We ran HSE06 on Zn2BeMgSe4 (No. 5) and found that its density is 4.496 g/cm³ and its mean distance to the nearest neighbour is 2.347 Å.

We ran PBEsol on LuCu4Al8 (I4/mmm) and found that its density is 5.596 g/cm³, its mean distance to the nearest neighbour is 2.605 Å, its lattice constant a is 8.702 Å, its lattice constant c is 5.055 Å and its mean distance from the Lu site to its 20 nearest neighbours is 3.196 Å.

We ran r2SCAN on Ga2Hf4GeC (No. 164) and found that its density is 11.02 g/cm³, its mean distance to the nearest neighbour is 2.628 Å, its lattice constant a is 3.231 Å, its lattice constant c is 15.64 Å and its mean distance from the Hf site to its first shell of neighbours is 2.885 Å.

We ran HSE06 on CdAg2GeSSe3 (No. 38) and found that its density is 5.399 g/cm³, its mean distance to the nearest neighbour is 2.426 Å, its lattice constant a is 8.191 Å, its lattice constant b is 8.292 Å and its lattice constant c is 12.13 Å.

When NbIrCoCu (F-43m) is calculated with PBEsol, the density is 12.67 g/cm³, the mean distance to the nearest neighbour is 2.589 Å, the lattice constant a is 5.979 Å and the mean distance from the Nb site to its 8 nearest neighbours is 2.589 Å.

We ran r2SCAN on ordered ZnPbAs0.5PSb0.5 (No. 1) and found that its density is 6.264 g/cm³, its mean distance to the nearest neighbour is 2.485 Å, its lattice constant a is 5.957 Å, its lattice constant b is 5.965 Å, its lattice constant c is 7.318 Å and its mean distance from the Pb site to its 4 nearest neighbours is 2.725 Å.

We ran r2SCAN+D3(BJ) on TaHf3S2Se4Te2 (No. 156) and found that its density is 7.543 g/cm³, its mean distance to the nearest neighbour is 2.648 Å, its lattice constant a is 3.615 Å and its mean distance from the Hf site to its 6 nearest neighbours is 2.693 Å.

When Sn5Si2C7 (No. 160) is calculated with r2SCAN+rVV10, the density is 6.071 g/cm³, the mean distance to the nearest neighbour is 2.001 Å, the lattice constant a is 3.037 Å, the lattice constant c is 75.37 Å and the mean distance from the Sn site to its first shell of neighbours is 2.927 Å.